Si(111) surface whose outermost atoms are each bonded to one terminal H, ordered monolayer of the alkene C14H28 (Si-H* + R-CH=CH2 → Si-CH2CH2R*, R = dodecyl), 3.91 molecules per nm², 2 per cell by rev-vdW-DF2 (remark: this kind of calculation missed its lab check; such changes were mostly too negative) → ΔΦ (vacuum level shift, no band bending) -0.75 eV
amorphous oxide of In and Zn in the atomic ratio 1:2, In atom (bonded to 5 O; 3.91 Å from the defect) (the higher in coupling of 2 such) at an O vacancy (charge 0; the missing O was bonded to 2 In and 3 Zn; nearest metals Zn at 2.0 Å, In at 2.0 Å, Zn at 2.1 Å, In at 2.2 Å and Zn at 2.5 Å) by LAK on r2SCAN geometries (remark: such values missed their lab check, which had only other elements; a learned potential made the glass; it may ionize in a larger cell) → ¹¹⁵In C_Q 173 MHz
4H-SiC (P63mc), Sc on C's site, 4H polytype, hexagonal (h) C site, charge +1, Sc relaxed off the site, like an interstitial beside a vacancy, no free-carrier scattering, 1e20 defects/cm³, averaged over directions by HSE06 (partly with r2SCAN force constants) + T-matrix and Boltzmann transport (remark: the same calculation in r2SCAN missed its lab check on dopants that give free carriers; the defect's scattering is probably a little low; from a small supercell, whose images affect the defect strongly) → decrease in the lattice contribution to the thermal conductivity at room temperature 61 %, additional thermal resistivity at room temperature 3.3 m K/kW
Al(CH3CH(CH2)CH3)I_ads → Al(CH3CH(CH2)CH3)_ads + I_ads on Al3Ti(110) (Al termination) by optB88-vdW//rev-vdW-DF2 (remark: this method puts whole depositions too far uphill) → ΔE_rxn (species adsorbed separately) 0.14 eV
wurtzite gallium nitride (P6_3mc), point defect Pd_Ga, in its lowest form at each charge by hybrid DFT (HSE06) (remark: a doubtful electronic state; it may have changed its form; not checked against measurements) → (0/-1) charge transition level above the VBM at -2% biaxial strain in the (001) plane 1.948 eV
amorphous HfO2 with 6.7 OH per nm², reaction O-H* + Hf(MeCp)2Me(OMe) → O-Hf(MeCp)2Me* + MeOH (Hf(MeCp)2Me(OMe) = methoxo(methyl)bis(methylcyclopentadienyl)hafnium), 1.19 nm² cell, gas at 10 Pa by transition-state theory on r2SCAN+rVV10 (remark: this method missed its lab check on sticking probabilities; a lower path may exist; one patch of a glass that a learned potential made) → log10(net TOF / s⁻¹) at 150 °C, without competing reactions -0.3, log10(net TOF / s⁻¹) at 250 °C, without competing reactions 1.4, log10(net TOF / s⁻¹) at 350 °C, without competing reactions 0.8, log10(net TOF / s⁻¹) at 450 °C, without competing reactions 0.2
intact N2 molecule in the interstitial space of amorphous In–Ga–Zn oxide (In/Ga/Zn = 3/1/1), at a site beside a void where it rests at charge 0 as an N2 molecule, with N bonded to Zn at 2.47 Å, and N bonded to no metal, Fermi level at the conduction band minimum, against N2 gas by hybrid DFT (HSE06) (remark: a learned potential made the glass; not checked against measurements; without dispersion; one site in one model) → energy of formation for charge state 0 1.55 eV
interstitial Cu in amorphous Zn2SiO4, mean over cells' lowest sites by DD-PBE0 on r2SCAN geometries (remark: not checked against measurements; a learned potential made the glass; a charge between them is left out, as it didn't stay on the guest) → ε(+/-) − E_v 4.52 eV
hydroxylated α-Al2O3(0001), with 15.3 bridging OH per nm², after replacing 15.3 OH per nm² by Cl, 1.37 nm² cell by HSE06//r2SCAN+rVV10 (remark: a rebuilt layer, which a real surface needn't reach) → E_vac(modified) − E_vac(unmodified), each relative to the potential deep in the slab 2.61 eV
the first transition state in the aqueous cleavage of the Sn-O bond of Sn(OH)3-OSn(OH)3 (a cluster model of SnO2) by HF, no further explicit waters, etchant at 1 mol/L, a path on which the metal first binds the new group; at this point: Sn-F forms and H transfer by B3LYP-D4/C-PCM → tin–oxygen separation along the bond to the leaving group 1.977 Å, abs(ν_imag) 45 cm⁻¹, Sn-F distance (forming bond) 2.741 Å, attack angle relative to the bond to the leaving group 85 °
gaseous BeF, name: beryllium monofluoride by ωB97X-D3(BJ) → Hirshfeld charge on Be 0.29 e, Hirshfeld charge on F -0.29 e, Hirshfeld spin on Be 0.98, Hirshfeld spin on F 0.02
gas-phase reaction TiCl4 + cyclo[CH2SiH2CH2SiH2] → Ti(CH2SiH2CH2SiH2Cl)Cl3, second reactant: a molecular model of a carbosilane ring of two Si; surface modeled: a low-k organosilicate by transition-state theory with Eckart tunneling on PW6B95-D3(BJ)//ωB97X-D3(BJ) (remark: not checked against measurements; another of the model's groups binds in the highest saddle, which may lie too low) → log10 rate constant (cm3 molecule-1 s-1, 100 °C, high-P limit) -31.0, log10 rate constant (cm3 molecule-1 s-1, 200 °C, high-P limit) -27.6, log10 rate constant (cm3 molecule-1 s-1, 300 °C, high-P limit) -25.3, log10 rate constant (cm3 molecule-1 s-1, 400 °C, high-P limit) -23.7
the gas-phase dissociation BCl2(NEt2)⁻ → BCl2 + NEt2⁻ by ωB97M-V//ωB97X-D3(BJ) (remark: not checked against measurements; the ion is at best metastable; a dipole-bound anion wouldn't show in this basis) → ΔE_diss(0 K) 4.00 eV
an O vacancy in amorphous In-Ga oxide (In:Ga = 1:5) by HSE06 (relaxed in HSE06) (remark: a learned potential made the glass; not checked against measurements; only 12 of 32 sites gave a value; in r2SCAN it would probably ionise first at most sites; a larger cell would probably lower r2SCAN's barrier at most sites) → standard deviation among sites of the lowest single-hop migration barrier of the vacancy, charge state 0 0.69 eV
TiN (Fm-3m), W migration by the vacancy mechanism, on Ti's site, paired with a vacancy of Ti by DFT (r2SCAN) (remark: not checked against measurements) → solute–vacancy binding energy (positive = attractive) 0.23 eV
SiO2/Si(001), Si dangling bond (backed by three Si, a centre of the Pb family) near the interface, 1.0 Å into the Si from interface 1 by hybrid DFT (HSE06) (remark: one site in one model; one charge is only metastable; this method failed its lab check) → unrelaxed charge transition level (+1 → 0, initial-state geometry) with respect to the valence band top of Si -0.07 eV, reorganisation energy released in charge state 0 after vertical charge transition from +1 0.24 eV, mass-weighted structural difference between the equilibrium geometries in charge states +1 and 0 2.2 amu^½ Å
monolayer NbOBr2 in the NbOI2 structure, at +4% strain along the halogen-bridged axis with the other axis held, relaxed from a polar start by DFT-PBEsol (remark: not checked against measurements) → lattice constant along the metal-oxygen chain axis 3.864 Å, lattice constant along the halogen-bridged axis 7.244 Å, thickness measured from the bottom atomic plane to the top atomic plane 4.11 Å, metal dimerization (long minus short metal-metal distance across the halogen bridges) 1.058 Å, 2D electric polarization in the plane of the sheet 112 pC/m, effective charge from the dipole moment per metal atom divided by its polar displacement 10.2 e
Si-terminated fluorite CoSi2(100) with a flat, clean surface, 113 Å² surface cell by DFT (r2SCAN) (remark: not checked against measurements; the bare face reconstructs in this cell) → k∥-conserving fraction of electron reflection 0.51, share of reflected electrons that change band 0.45
wurtzite AlN alloyed with Mg and Ti at 16.7% and 16.7% of the cation sites, respectively, (0001) film at -3% biaxial strain, one quasi-random Al32Mg8Ti8N48 cell by DFT (LDA) (remark: the same calculation in r2SCAN+rVV10 missed its lab check) → k_t^2 4.4 %
the reaction CH3CH* → CH3C* + H* on Al/Ir-terminated IrAl(110) by r2SCAN+rVV10//rev-vdW-DF2 (remark: not checked against measurements) → ΔE_rxn (species adsorbed separately) -0.58 eV
an O vacancy with added N near the interface of amorphous Al2O3 on amorphous InGa3Zn2O8, 0.7 Å into the amorphous Al2O3 from interface 1 by DFT (r2SCAN) (remark: one site in one model; shallow levels aren't counted; includes a wider rearrangement of the stack; a charge that is stable in HSE06 wasn't tried in r2SCAN) → stable charge state at the a-InGa3Zn2O8 VBM 1 e, most stable charge state when E_F lies at the CBM of a-InGa3Zn2O8 -1 e
Si/h-BN (one atom on a free-standing monolayer with a single N vacancy), the relaxed defect's two sides differ, and one is called the upper by r2SCAN+rVV10 (remark: r2SCAN+rVV10 missed the one such barrier measured) → relative energy ΔE at the permeation TS (vs. free atom) -2.14 eV, energy relative to an adatom on the pristine sheet (at the transition state for passing through) -1.40 eV
non-crystalline In–Ga–Zn oxide with [In]:[Ga]:[Zn] = 2:1:3, In atom (neighbours O at 2.10, 2.12, 2.17, 2.23, 2.26 and 2.35 Å; nearest metal In at 3.21 Å; 3.12 Å from the defect) at interstitial H (charge 0; as H on metal; nearest metals Zn at 1.8 Å, Zn at 1.9 Å, Zn at 2.6 Å, Ga at 2.6 Å and Zn at 3.0 Å) by DFT (r2SCAN) (remark: a learned potential made the glass; the structure isn't a minimum in HSE06; this form is never the stable one in HSE06) → site-projected s spin magnetisation (PAW sphere) -0.001 electrons, p-projected spin density integrated over the atomic PAW sphere -0.001 electrons, spin-up minus spin-down d occupation in the atom's PAW sphere 0.000 electrons
pair of neutral C and Hg atoms in vacuum, lowest electronic state found, spin-unrestricted by scalar-relativistic r2SCAN → spin-squared expectation value ⟨S²⟩ at 1.8 Å 2.01, spin-squared expectation value ⟨S²⟩ at 2 Å 2.02
Si (Fd-3m) with Ga on 3.12% of the Si sites (1.5×10²¹ cm⁻³), periodic array of neutral dopants, at the undoped r2SCAN lattice, no spin-orbit coupling by TASK on r2SCAN geometries (remark: the same calculation in HSE06 missed its lab check) → calculated energy gap change due to doping, between the band edges of host character -0.108 eV
gaseous tricarbonyl(methylcyclopentadienyl)manganese (Mn(MeCp)(CO)3), C atom (bonded to 3 H and C), isolated molecule by r2SCAN+rVV10 → internuclear distance of the carbon-hydrogen bond 1.09 Å, C-C bond distance 1.49 Å
gas-phase reaction Zr(NMe2)3(OSiH3) → Zr(NMe2)2(OSiH3) + NMe2 by a collision-limit estimate on r2SCAN-D4//PBE0-D3(BJ) (remark: not checked against measurements) → log10 of an upper bound on the high-pressure rate constant in s⁻¹ at 200 °C -17.8, log10 of an upper bound on the high-pressure rate constant in s⁻¹ at 300 °C -11.2, log10 of an upper bound on the high-pressure rate constant in s⁻¹ at 400 °C -6.6
Si–O bond cleavage by H2O in the gallium silicate cluster Si(OH)3-OGa(OH)2(H2O) in aqueous solution, 3 further explicit waters, in pure water, associative path by ωB97M-V/SMD//B3LYP-D4 (remark: this method missed its lab check; the metal has fewer neighbors than in many solids, so may react far more easily than its film; the metal may hold too few waters; forms with a further bridge, which can be much lower, were left out) → Gibbs energy of activation at 25 °C taken as the largest increase from the reactants or any preceding minimum 77.5 kJ mol⁻¹, decadic logarithm of the Eyring–Polanyi rate per bond in s⁻¹ at 25 °C in neat water -0.8
AbC/AcB structure of antiparallel (AP) bilayer HfSe2, under a vertical pressure of 2 GPa, sites lettered from the bottom, anions in capitals by r2SCAN+rVV10 (remark: not checked against measurements) → vdW gap d_vdW (atomic plane to atomic plane) 2.958 Å, electrostatic potential difference (vacuum above minus vacuum below) 77.3 mV, in-plane rigid-layer mode frequency 16.0 cm⁻¹, layer-breathing mode (LBM) frequency for rigid layers 37.1 cm⁻¹, site-averaged interlayer electrostatic potential difference φ_upper − φ_lower 62.9 mV, bottom-to-top interlayer electron transfer Δn -1.85 ×10¹² cm⁻²
amorphous InGaZnO4 of low density (5.53 g/cm³), O atom (of a hydroxyl; neighbours Ga at 1.89 Å (which has 4 O), In at 2.16 Å (6 O); H at 1.010 Å; 1.01 Å from the defect) at interstitial H (charge -1; as a hydroxyl; nearest metals Ga at 2.3 Å, Zn at 2.6 Å, In at 2.8 Å, In at 2.8 Å and Zn at 2.9 Å) by LAK on r2SCAN geometries (remark: such values missed their lab check; a learned potential made the glass; it may ionize in a larger cell; metals trap two of the electrons, and in HSE06 such forms are almost never as stable as charge +1; includes a lasting rearrangement of the glass) → ¹⁷O quadrupolar coupling constant C_Q 5.93 MHz, asymmetry η_Q of the quadrupole coupling tensor 0.50
cobalt (P6_3/mmc), freestanding (0001) thin film (t = 1.19 nm), 6 atomic layers by DFT-PBEsol (remark: a lower magnetic state may have been missed) → electronic density of states at the Fermi energy, N(E_F) 0.903 states/(eV atom)
S located at the Σ5 (001) twist grain boundary of bcc Mo, one solute atom per 0.99 nm² by RPBE (remark: only its sign in r2SCAN was checked against measurements) → Rice-Wang strengthening energy per solute atom (positive = strengthening, negative = embrittling), solute left at its as-cleaved site -2.29 eV